We ran HSE06 on r2SCAN geometries on an O atom (bonded to 1 In and 2 Ga; 3.33 Å from the defect) at interstitial H (charge +1; as a hydroxyl; nearest metals Ga at 2.3 Å, Ga at 2.6 Å, In at 2.7 Å, Ga at 2.9 Å and Ga at 3.1 Å) in low-density a-InGaZnO4 model with ρ = 4.75 g·cm⁻³ (remark: such values missed their lab check; a learned potential made the glass; includes a lasting rearrangement of the glass) and found that its ¹⁷O quadrupolar coupling constant C_Q is 6.04 MHz.
When an O atom (bonded to 3 Ga at 1.88 to 1.95 Å) (the higher in coupling of 2 such) in amorphous In-Ga oxide (In:Ga = 1:5) (defect-free, quenched sample 2) is calculated with r²SCAN (remark: such values missed their lab check; a learned potential made the glass), the ¹⁷O quadrupolar coupling constant C_Q is 4.63 MHz and the electric field gradient asymmetry parameter is 0.13.
We ran r²SCAN on an O atom (bonded to 3 In and 1 Ga; 3.03 Å from the defect) at interstitial H (charge -1; as a hydroxyl; nearest metals Ga at 2.4 Å, Zn at 2.6 Å, In at 2.7 Å, Ga at 2.8 Å and In at 2.9 Å) in amorphous indium gallium zinc oxide with an atomic ratio of In:Ga:Zn = 3:2:1 (remark: such values missed their lab check; a learned potential made the glass; it may ionize in a larger cell; metals trap two of the electrons, and in HSE06 such forms are almost never as stable as charge +1) and found that its ¹⁷O quadrupolar coupling constant C_Q is -2.11 MHz and its electric field gradient asymmetry parameter is 0.49.
We ran LAK on r2SCAN geometries on an O atom (bonded to 2 In and 1 Zn; to 2 In and 2 Zn without the defect; 2.67 Å from the defect) at an O vacancy holding one H (charge +1; as H on metal; the missing O was bonded to 1 In and 3 Zn; nearest metals Zn at 1.9 Å, In at 1.9 Å, Zn at 2.1 Å, Zn at 2.6 Å and Zn at 3.3 Å) in amorphous In-Zn mixed oxide with a molar In-to-Zn ratio of 1:1 (remark: such values missed their lab check; a learned potential made the glass) and found that its ¹⁷O quadrupolar coupling constant C_Q is 3.86 MHz.
We ran HSE06 on r2SCAN geometries on an O atom (bonded to 3 Ga; 2.99 Å from the defect) at an O vacancy holding one H (charge +1; as H on metal; the missing O was bonded to 4 Ga; nearest metals Ga at 1.8 Å, Ga at 2.1 Å, Ga at 2.2 Å, Ga at 2.3 Å and Ga at 3.4 Å) in amorphous Ga2O3 (remark: such values missed their lab check; a learned potential made the glass) and found that its ¹⁷O quadrupolar coupling constant C_Q is 5.20 MHz.
When an O atom (bonded to 3 Ga; 3.56 Å from the defect) at an O vacancy holding one H (charge +1; as H on metal; the missing O was bonded to 1 In and 2 Ga; nearest metals Ga at 1.9 Å, Ga at 1.9 Å, In at 2.7 Å, Zn at 3.4 Å and In at 3.5 Å) in amorphous indium gallium zinc oxide with an atomic ratio of In:Ga:Zn = 1:3:2 is calculated with LAK on r2SCAN geometries (remark: such values missed their lab check; a learned potential made the glass), the ¹⁷O quadrupolar coupling constant C_Q is 4.65 MHz.
We ran HSE06 on r2SCAN geometries on an O atom (bonded to 2 In and 1 Ga at 1.88 to 2.19 Å) in amorphous indium gallium zinc oxide with an atomic ratio of In:Ga:Zn = 1:1:2 (defect-free, melt-quenched sample 2) (remark: such values missed their lab check; a learned potential made the glass) and found that its ¹⁷O quadrupolar coupling constant C_Q is 4.76 MHz.
When an O atom (bonded to 3 Ga at 1.88 to 1.98 Å) in amorphous indium gallium zinc oxide with an atomic ratio of In:Ga:Zn = 2:2:1 (defect-free, melt-quenched sample 2) is calculated with LAK on r2SCAN geometries (remark: such values missed their lab check; a learned potential made the glass), the ¹⁷O quadrupolar coupling constant C_Q is 4.44 MHz.
When an O atom (bonded to 4 Zn; 3.57 Å from the defect) at an O vacancy (charge +2; the missing O was bonded to 4 Zn; nearest metals Zn at 2.4 Å, Zn at 2.5 Å, Zn at 2.6 Å, Zn at 2.6 Å and Zn at 3.3 Å) in amorphous In-Zn mixed oxide with a molar In-to-Zn ratio of 1:3 is calculated with r²SCAN (remark: such values missed their lab check; a learned potential made the glass; includes a lasting rearrangement of the glass), the ¹⁷O quadrupolar coupling constant C_Q is -1.88 MHz and the electric field gradient asymmetry parameter is 0.83.
We ran HSE06 on r2SCAN geometries on an O atom (bonded to 2 In and 2 Zn at 1.98 to 2.38 Å) in amorphous indium gallium zinc oxide with an atomic ratio of In:Ga:Zn = 5:1:3 (defect-free, melt-quenched sample 1) (remark: such values missed their lab check; a learned potential made the glass) and found that its ¹⁷O quadrupolar coupling constant C_Q is 5.63 MHz.
When an O atom (bonded to 3 In; to 4 In without the defect; 1.88 Å from the defect) at interstitial H (charge -1; as a hydroxyl; nearest metals In at 2.4 Å, In at 2.5 Å, In at 2.6 Å, In at 2.9 Å and In at 3.1 Å) in amorphous indium gallium zinc oxide with an atomic ratio of In:Ga:Zn = 10:1:1 is calculated with r²SCAN (remark: such values missed their lab check; a learned potential made the glass; it may ionize in a larger cell; metals trap two of the electrons, and in HSE06 such forms are almost never as stable as charge +1), the ¹⁷O quadrupolar coupling constant C_Q is 1.81 MHz and the electric field gradient asymmetry parameter is 0.44.
When an O atom (bonded to 2 In and 2 Zn; 3.51 Å from the defect) at an O vacancy (charge +2; the missing O was bonded to 1 In and 3 Zn; nearest metals Zn at 2.0 Å, In at 2.3 Å, Zn at 2.4 Å, Zn at 2.5 Å and In at 3.6 Å) in amorphous indium gallium zinc oxide with an atomic ratio of In:Ga:Zn = 5:1:6 is calculated with HSE06 on r2SCAN geometries (remark: such values missed their lab check; a learned potential made the glass), the ¹⁷O quadrupolar coupling constant C_Q is 2.04 MHz.